DFT results

[MS1] SrPdP (I41md), (100) surface, 8.4 Å film (remark: doubtful: it includes the strain energy of another functional's geometry): surface energy = 0.98 J/m²
[GGA-PBEsol] silver gold gallium fluoride (Ag₂AuGaF₆) (C2/m), (010) surface plane, 12.8 Å thick: surface energy = 0.24 J/m²